Computed values

1. rearranged form of bare monoclinic HfO2(001), then modified (O replaced by 2 F: 0.9 per nm²), recoil ejection of HfF from the surface, kick along the outward normal to the group HfF as a whole with ligands that it shared with its neighbours, which has 6 Hf-O and 1 F-Hf bonds to the surface and whose Hf lies 1.42 Å below the highest atom, 1.06 nm² cell at 0 K, one trajectory after a recoil of 23.85 eV, the departing fragment being the kicked atoms with any ligands that hung on them, less any that have broken away: r2SCAN molecular dynamics greatest force pulling the departing fragment back 7.78 eV/Å, rise of the departing fragment at the greatest force 0.59 Å